Calculated properties

At the HSE06 level, Al1 Nb1 Ni1 Ru1 in I-4m2 shows a lowest zone-center optical phonon frequency (negative if imaginary) of 156.2 cm⁻¹. According to revPBE0, stannite Cu2CdSnS4 has a calculated Eg of 1.92 eV. Experiment gives it a band gap of 1.29 eV (stannite, direct). At the HSE06 level, TaVWRu in P4mm (-4.5% uniaxial strain along [110], other dimensions held) shows a calculated Eg of 0.00 eV. At the optPBE-vdW level, YSc2InN4 in Pmm2 shows a calculated lowest direct band-gap energy E_dir of 0.811 eV.